First-principles data

Within PBEsol on r²SCAN+rVV10 geometries, a free-standing α-Al2O3(11-20) slab (corundum, R-3c) with 6 cation layers (indices for (a, b, c) = (4.8, 4.8, 13.0) Å, 1 H2O(ads) per 36 Å² on each side) (remark: not checked against measurements) is found to have an energy relative to the bulk α (corundum, R-3c) phase and free H2O at 0 K of 213.8 meV per cation.